{"compound": "Σ19 (331)[1-10] symmetric tilt grain boundary in fluorite NiSi2", "method": "r²SCAN", "remark": "not checked against measurements", "ideal work of separation [J/m2]": 1.83}